## ZnN$_6$ (C2)
r²SCAN results
maximum distance from N to its first-shell neighbors: 1.222 Å